Calculations on trigonal F6OsRbTl in P312, #149 with r²SCAN yield a mean electron mass of 49.00 electron masses.
Calculations on Rb4CuHg3F12 in I4/mmm with r²SCAN yield a mean electron mass of 0.60 electron masses.
Calculations on tetragonal Ba2HfS4 in I4/mmm, #139 with r2SCAN+rVV10 yield a mean electron mass of 0.28 electron masses.
Calculations on MgGeI4 in C2/m with r2SCAN+rVV10 yield a mean electron mass of 0.42 electron masses.